Computed values

1. hydroxylated m-ZrO2(001) at a bridging OH coverage of 7.5 nm⁻², surface Zr atom (bonded to 6 O, and to O of the adsorbate; 1.1 Å below the adsorbate-free surface's top heavy atom) beside the adsorbed product of the step O-Hf(C5H5)(NMe2)2* + H2O → O-Hf(C5H5)(NMe2)(OH)* + HNMe2 (earlier: HfCp(NMe2)3 binds at O-H and loses NMe2 as HNMe2), surface concentration Γ = 0.93 nm⁻²: PBEsol ΔSCF on r2SCAN+rVV10 geometries (remark: its lab check passed, but had no case like this; the product may have lower forms; less sure, as electrons probably drifted into a level that the hole pulls down; less sure for a transition metal in a compound) ΔBE(Zr 3d5/2) vs. the substrate peak -0.20 eV